Calculated properties

Within r2SCAN ΔSCF, Zr at the Ga position adjacent to an O interstitial in β-Ga2O3 (charge -1, on the Ga site with 6 O at 1.94 to 2.07 Å, atom: Ga with 5 O at 1.89 to 1.91 Å, 1.9 Å from the defect) (remark: such values missed their lab check, which had only other elements) is found to have a core-level Ga 2p binding-energy shift (relative to the same site in the perfect crystal) of -0.94 eV, a core-level Ga 2p binding-energy shift (relative to the mean over Ga's sites in the perfect crystal) of -0.90 eV, an initial-state part of the Ga 2p shift (relative to the same site in the perfect crystal) of -0.93 eV and a final-state (screening) part of the Ga 2p shift (relative to the same site in the perfect crystal) of -0.01 eV.